orthorhombic Y₃InAs₂Br₆ (Fmmm)
functional: DFT (PBEsol)
remark: doubtful: the cell and its end members may not have kept one structure
energy of mixing from Y2AsBr3 and In2AsBr3 in the P4/mmm structure: 12.07 meV/atom